We ran RPBE on a single Mo adatom on the Co(0001) surface alloy with 25 at.% Zn in the outermost layer (remark: the added element's arrangement is assumed) and found that its closest Co separation at the energetically most favourable adsorption site is 2.24 Å, its adatom z coordinate at its ground-state site, with the clean surface's topmost atom at z = 0 is 1.27 Å, its Bader charge in the most favourable adsorption site is 0.32 e and its unsigned Hirshfeld spin moment of the adatom in its ground-state adsorption site is 0.72 μ_B.